α-cristobalite SiO2 (101) with silanol number α_OH = 4.9 nm⁻² (single silanols), Sb atom (in C2H6NSb; bonded to N, and to O of the surface) of the adsorbed product of the step O-Sb(NMe2)2* + H → O-Sb(NMe2)* + HNMe2 (earlier: Sb(NMe2)3 binds at O-H and loses NMe2 as HNMe2), surface concentration Γ = 0.61 nm⁻²
functional: r2SCAN+rVV10
remark: the product may have lower forms
bonded Sb–N distance: 2.01 Å
bond length between adsorbate Sb and surface O: 2.01 Å
perpendicular height above the outermost heavy atom of the adsorbate-free substrate: 1.4 Å